Simulation summary

The reaction C2H3O2* → CH3* + CO2 at a full inhibitor layer of acetic acid (bound by AcOH → C2H3O2* + ½ H2; 5.6 per nm²) on bare TiN(100) slab (cell footprint 1.78 nm²) was studied in r²SCAN+rVV10, where its C-C separation in the transition state, bond broken in the reaction equals 2.21 Å, its O-Ti interatomic distance at the TS geometry (shorter of two bonds broken in the reaction) equals 2.19 Å, its oxygen–titanium distance in the transition state for the longer of the two such bonds broken in the reaction equals 4.81 Å and its lower bound on the imaginary frequency of the transition state equals 423 cm⁻¹.

Within r²SCAN+rVV10, the reaction C2H3O2* → CH3* + CO2 at a full inhibitor layer of acetic acid (bound by AcOH → C2H3O2* + ½ H2; 6.7 per nm²) on bare Cu(111) (1.48 nm² cell) (remark: a surface atom is also pulled from its site) is found to have a C-C separation in the transition state, bond broken in the reaction of 2.11 Å, an O-Cu interatomic distance at the TS geometry (shorter of two bonds broken in the reaction) of 2.01 Å, an oxygen–copper distance in the transition state for the longer of the two such bonds broken in the reaction of 2.03 Å and a lower bound on the imaginary frequency of the transition state of 243 cm⁻¹.

Within r²SCAN+rVV10, the reaction C2H3O* → CH3* + CO* at a full inhibitor layer of acetic acid (bound by AcOH → C2H3O* + O* + ½ H2; 3.9 per nm²) on bare Mo(110) (1.54 nm² cell) is found to have a C-C separation in the transition state, bond broken in the reaction of 2.16 Å, a lower bound on the imaginary frequency of the transition state of 341 cm⁻¹ and a zero-point energy change from the reactant state to the transition state of -0.07 eV.